1. single Cu adatom on Cu(100) with a 3:1 Cu:Co mixed surface layer: transition-state theory on PBEsol (remark: not checked against measurements; the added element's arrangement is assumed; the prefactor is assumed, and may be tenfold off) rate per path of exchange with a surface atom (25 °C) 0.065 s⁻¹, rate per path of exchange with a surface atom (100 °C) 38 s⁻¹, rate per path of exchange with a surface atom (250 °C) 54000 s⁻¹, rate per path of exchange with a surface atom (400 °C) 3e+06 s⁻¹